{"compound": "yttrium zirconium arsenide (Y5ZrAs6)", "space_group": "#12", "method": "r²SCAN", "plasma frequency [eV]": 3.19, "rms Fermi velocity [×10⁵ m/s]": 7.17, "resistivity times mean free path [×10⁻¹⁶ Ω m²]": 35.3, "lowest plasma frequency [eV]": 3.08, "highest plasma frequency [eV]": 3.35, "resistivity times mean free path along best axis [×10⁻¹⁶ Ω m²]": 31.9}
{"compound": "iron rhodium oxide (Fe2RhO)", "space_group": "#156", "method": "r²SCAN", "plasma frequency [eV]": 3.33, "rms Fermi velocity [×10⁵ m/s]": 2.71, "resistivity times mean free path [×10⁻¹⁶ Ω m²]": 15.2, "lowest plasma frequency [eV]": 0.44, "highest plasma frequency [eV]": 4.07, "resistivity times mean free path along best axis [×10⁻¹⁶ Ω m²]": 10.3}
{"compound": "copper tantalum sulfide (CuTa2S4)", "space_group": "#156", "method": "r2SCAN+rVV10", "plasma frequency [eV]": 2.55, "rms Fermi velocity [×10⁵ m/s]": 3.73, "resistivity times mean free path [×10⁻¹⁶ Ω m²]": 29.0, "lowest plasma frequency [eV]": 0.45, "highest plasma frequency [eV]": 3.11, "resistivity times mean free path along best axis [×10⁻¹⁶ Ω m²]": 19.6}
{"compound": "Cu2InS2Se", "space_group": "#9", "method": "r²SCAN", "plasma frequency [eV]": 2.65, "rms Fermi velocity [×10⁵ m/s]": 3.41, "resistivity times mean free path [×10⁻¹⁶ Ω m²]": 25.5, "lowest plasma frequency [eV]": 2.37, "highest plasma frequency [eV]": 3.03, "resistivity times mean free path along best axis [×10⁻¹⁶ Ω m²]": 19.4}
{"compound": "Ca-Zn-Al compound Ca6ZnAl2", "space_group": "#71", "method": "r²SCAN", "plasma frequency [eV]": 2.20, "rms Fermi velocity [×10⁵ m/s]": 2.83, "resistivity times mean free path [×10⁻¹⁶ Ω m²]": 31.9, "lowest plasma frequency [eV]": 1.52, "highest plasma frequency [eV]": 3.06, "resistivity times mean free path along best axis [×10⁻¹⁶ Ω m²]": 18.4}
{"compound": "Ge3S4SeY8", "space_group": "#166", "method": "r²SCAN", "plasma frequency [eV]": 3.63, "rms Fermi velocity [×10⁵ m/s]": 7.34, "resistivity times mean free path [×10⁻¹⁶ Ω m²]": 27.4, "lowest plasma frequency [eV]": 3.63, "highest plasma frequency [eV]": 3.65, "resistivity times mean free path along best axis [×10⁻¹⁶ Ω m²]": 27.3}
{"compound": "silver cobalt iridium oxide (AgCoIrO6)", "space_group": "#163", "method": "r2SCAN+U", "plasma frequency [eV]": 1.37, "rms Fermi velocity [×10⁵ m/s]": 1.35, "resistivity times mean free path [×10⁻¹⁶ Ω m²]": 39.1, "lowest plasma frequency [eV]": 1.36, "highest plasma frequency [eV]": 1.38, "resistivity times mean free path along best axis [×10⁻¹⁶ Ω m²]": 38.7}
{"compound": "lanthanum palladium silicide (La2Pd12Si7)", "space_group": "#147", "method": "r²SCAN", "plasma frequency [eV]": 2.46, "rms Fermi velocity [×10⁵ m/s]": 3.29, "resistivity times mean free path [×10⁻¹⁶ Ω m²]": 28.6, "lowest plasma frequency [eV]": 2.22, "highest plasma frequency [eV]": 2.88, "resistivity times mean free path along best axis [×10⁻¹⁶ Ω m²]": 22.1}
{"compound": "Hf-Ti-Ga compound Hf2TiGa", "space_group": "#123", "method": "r²SCAN", "plasma frequency [eV]": 3.06, "rms Fermi velocity [×10⁵ m/s]": 3.02, "resistivity times mean free path [×10⁻¹⁶ Ω m²]": 16.7, "lowest plasma frequency [eV]": 2.94, "highest plasma frequency [eV]": 3.12, "resistivity times mean free path along best axis [×10⁻¹⁶ Ω m²]": 16.3}
{"compound": "Zr-Co-Zn compound Zr6CoZn", "space_group": "#139", "method": "r²SCAN", "plasma frequency [eV]": 3.38, "rms Fermi velocity [×10⁵ m/s]": 3.33, "resistivity times mean free path [×10⁻¹⁶ Ω m²]": 15.1, "lowest plasma frequency [eV]": 2.36, "highest plasma frequency [eV]": 3.79, "resistivity times mean free path along best axis [×10⁻¹⁶ Ω m²]": 12.2}
{"compound": "C3O2Zr6", "space_group": "#12", "method": "r²SCAN", "plasma frequency [eV]": 3.43, "rms Fermi velocity [×10⁵ m/s]": 4.83, "resistivity times mean free path [×10⁻¹⁶ Ω m²]": 21.3, "lowest plasma frequency [eV]": 2.82, "highest plasma frequency [eV]": 3.87, "resistivity times mean free path along best axis [×10⁻¹⁶ Ω m²]": 17.2}
{"compound": "Hf-Mo-Cr compound HfMoCr4", "space_group": "#216", "method": "r²SCAN", "plasma frequency [eV]": 3.99, "rms Fermi velocity [×10⁵ m/s]": 3.05, "resistivity times mean free path [×10⁻¹⁶ Ω m²]": 10.2}